## Ba2PbAs2O8 (P1)
DFT-PBEsol results
average distance from Ba to its 5 nearest neighbors: 2.731 Å